Simulation summary

Sr2OPo in P4/nmm
functional: r2SCAN meta-GGA
a-axis length: 4.838 Å
c-axis length: 9.652 Å
volumetric mass density: 5.883 g/cm^3
average nearest-neighbor distance ⟨d_NN⟩: 2.673 Å

Ni3Sn in P63/mmc, -1.2% uniaxial strain along [1-100]
functional: HSE06 hybrid DFT
remark: without LO-TO splitting
highest phonon wavenumber at q = 0 (without LO–TO splitting): 265 1/cm

orthorhombic Li5AgCu4 in Cmmm, no. 65
functional: revTPSS
calculated E_gap: 0.00 eV

TaPtCu in P-6m2
functional: r2SCAN meta-GGA
volumetric mass density: 16.47 g/cm^3
average nearest-neighbor distance ⟨d_NN⟩: 2.576 Å
a-axis length: 4.338 Å
c-axis length: 2.720 Å
average of the 11 shortest interatomic distances from the Pt site: 2.732 Å